Simulation summary

formula & space group & functional & mean distance from the Y site to its 6 nearest neighbours [Å] \\
\hline
ordered YTa0.5Nb0.5O4 & #3 & r2SCAN & 2.327 \\
GaY3N4 & #12 & r2SCAN & 2.402 \\
ordered YZrSe1.5S1.5 & #6 & r2SCAN & 2.794 \\
YIn2BiTe4 & P2/m & r2SCAN & 3.113 \\